ordered Ge0.5Si0.5C in No. 38
functional: DFT (LDA)
remark: doubtful: it includes the strain energy of another functional's geometry
energy measured from that of the P-6m2 ordering with an unlike-pair fraction of 0%: -28.94 meV atom⁻¹

WSeTe in P-3m1, P-3m1 order with 14% unlike pairs
functional: rev-vdW-DF2
energy measured from that of the P-6m2 ordering with an unlike-pair fraction of 0%: -0.361 meV atom⁻¹